orthorhombic CoNb₅ [Cmmm] | DFT (r2SCAN) | Re(ε) at 633 nm -8.2 | imaginary part of the dielectric constant at a wavelength of 633 nm 30
tetragonal BiSnIn₆ [P4/mmm] | DFT (r2SCAN) | Re(ε) at 633 nm -34 | imaginary part of the dielectric constant at a wavelength of 633 nm 21
hexagonal Au₂Ni₃La [P6/mmm] | DFT (r2SCAN) | Re(ε) at 633 nm -2.7 | imaginary part of the dielectric constant at a wavelength of 633 nm 22
LaRh2Al9 [I41/amd] | DFT (r2SCAN) | Re(ε) at 633 nm -0.51 | imaginary part of the dielectric constant at a wavelength of 633 nm 26
orthorhombic Zr₂As₂TeS [Imm2] | DFT (r2SCAN) | Re(ε) at 633 nm 7.4 | imaginary part of the dielectric constant at a wavelength of 633 nm 14
Zr6Cu7Zn16 [Fm-3m] | DFT (r2SCAN) | Re(ε) at 633 nm -4.1 | imaginary part of the dielectric constant at a wavelength of 633 nm 21
tetragonal Ga₃Ir₄Y₂Ge [P4̄m2] | DFT (r2SCAN) | Re(ε) at 633 nm -1.3 | imaginary part of the dielectric constant at a wavelength of 633 nm 21
rhombohedral Ba₂Au₆SiBi [R3̄m] | DFT (r2SCAN) | Re(ε) at 633 nm -4.7 | imaginary part of the dielectric constant at a wavelength of 633 nm 19
Ti4NbN [C2/c] | DFT (r2SCAN) | Re(ε) at 633 nm 0.96 | imaginary part of the dielectric constant at a wavelength of 633 nm 22
orthorhombic CoNbB₂ [Pnma] | DFT (r2SCAN) | Re(ε) at 633 nm 2.6 | imaginary part of the dielectric constant at a wavelength of 633 nm 22
BiMnSe2 [R-3m] | r2SCAN+rVV10 | Re(ε) at 633 nm 1.3 | imaginary part of the dielectric constant at a wavelength of 633 nm 11
CrNi2Ir [P4/mmm] | DFT (r2SCAN) | Re(ε) at 633 nm -2.0 | imaginary part of the dielectric constant at a wavelength of 633 nm 43